First-principles data

[r²SCAN] ordered Ta0.625Nb0.375 (space group P4/mmm): ΔHf = 0.00 eV atom⁻¹
[GGA-PBEsol] TbTeF (space group P4/nmm): ΔHf = -2.55 eV atom⁻¹
[LDA] Rh2PbS6 (space group P-31m) (remark: doubtful: it includes the strain energy of another functional's geometry): ΔHf = -0.38 eV atom⁻¹
[SG4] AgPd2Sr2 (space group C2/c): ΔHf = -0.43 eV atom⁻¹
[HSE06] Sn2Cs4Cl4IBr3 (space group Amm2) (remark: doubtful: it includes the strain energy of another functional's geometry): ΔHf = -1.58 eV atom⁻¹
[SevenNet-l3i5 (machine-learned potential)] SnAu (space group P2_1/m) (remark: doubtful: it relaxed to a cell whose proportions differ from the given one's by over 8%): ΔHf = -0.16 eV atom⁻¹ [experimental value: SnAu (hexagonal, P63/mmc): formation enthalpy -30.5 kJ/mol (298 K)]
[GGA-PBEsol] IrZnBr6 (space group P3): ΔHf = -0.53 eV atom⁻¹
[GGA-PBEsol] Sn2AuNi3Sb (space group Cm): ΔHf = -0.22 eV atom⁻¹
[SevenNet-0 (machine-learned potential)] PtSnTiSe6 (space group P3m1) (remark: doubtful: it includes the strain energy of another functional's geometry): ΔHf = -0.60 eV atom⁻¹
[LDA] MoTa2Si2 (space group P4/mbm): ΔHf = -0.53 eV atom⁻¹
[r²SCAN] Sc4PbBaO8 (space group Pm): ΔHf = -3.19 eV atom⁻¹
[MS-PBEl] ZnTi3 (space group I4/mmm) (remark: doubtful: it includes the strain energy of another functional's geometry): ΔHf = -0.11 eV atom⁻¹
[MACE-MPA-0 (machine-learned potential)] Co2Pt2GeSi3 (space group Pm): ΔHf = -0.56 eV atom⁻¹
[r²SCAN+D3(BJ)] Ti2Hf3Se7Te3 (space group P3m1): ΔHf = -1.28 eV atom⁻¹
[GGA-PBEsol] HgSnS (space group P21/m): ΔHf = -0.25 eV atom⁻¹
[GGA-PBEsol] In5RhEr (space group P4/mmm): ΔHf = -0.45 eV atom⁻¹
[BEEF-vdW] SnAu2Sc (space group R-3m) (remark: doubtful: it includes the strain energy of another functional's geometry): ΔHf = -0.50 eV atom⁻¹
[r²SCAN] Zn4Au4Pt (space group I4/mmm): ΔHf = -0.24 eV atom⁻¹
[r²SCAN] InCu2AgCo2 (space group P-6m2): ΔHf = 0.32 eV atom⁻¹
[GGA-PBEsol] NdSb2O4Cl (space group P4/mmm): ΔHf = -2.07 eV atom⁻¹
[r²SCAN+rVV10] PdAgBr6 (space group C2/m) (remark: doubtful: it includes the strain energy of another functional's geometry): ΔHf = -0.48 eV atom⁻¹
[HSE06] Pt2IrTi3Si3 (space group P3m1) (remark: doubtful: it includes the strain energy of another functional's geometry): ΔHf = -0.68 eV atom⁻¹
[GGA-PBEsol] TiScSrBaO6 (space group F-43m): ΔHf = -3.07 eV atom⁻¹
[HSE06] Tl3AuTi4 (space group P4/mmm) (remark: doubtful: it includes the strain energy of another functional's geometry): ΔHf = -0.01 eV atom⁻¹
[HSE06] Sn2Cr (space group Fddd): ΔHf = 0.50 eV atom⁻¹
[r²SCAN+D3(BJ)] TaS3 (space group P2_1/m): ΔHf = -1.01 eV atom⁻¹
[r²SCAN] NbAg2CuS3Te (space group Cm), Cm chemical order, 50% hetero-pairs: ΔHf = -0.56 eV atom⁻¹
[r²SCAN+rVV10] HfSTe (space group P2/m): ΔHf = -1.41 eV atom⁻¹
[PET-OMat-S (machine-learned potential)] Mo2Co3Al (space group Cmmm): ΔHf = -0.11 eV atom⁻¹
[r²SCAN] LiNaK4B2P4 (space group Cm): ΔHf = -0.55 eV atom⁻¹
[r²SCAN-L] CdIrNiGa (space group F-43m): ΔHf = -0.08 eV atom⁻¹
[SOGGA11] Hg5Se4Te (space group R3m): ΔHf = -0.26 eV atom⁻¹